First-principles data

## tetragonal Na$_2$KBrF$_2$ (P4/mmm, #123)
DFT (r2SCAN) results
ρ$_{calc}$: 2.79 g/cc
crystal binding energy relative to isolated atoms: 3.61 eV/atom